Calculated properties

r2SCAN with HSE06 band edges gives neodymium replacing silver in AgZnVO₄ (I-4) (remark: further charges may be stable) an unpaired electron count excluding 4f shells at charge +2 of 0.00, an unpaired electron count excluding 4f shells at charge +1 of 1 and an unpaired electron count excluding 4f shells at charge 0 of 2.
r2SCAN+rVV10 predicts that the (0001) surface of 2H-VS2 (P63/mmc) (ending in S over V) has an E_cleav of 23.1 meV/Å² and an azimuthally averaged tensile surface stress of 0.0 N/m.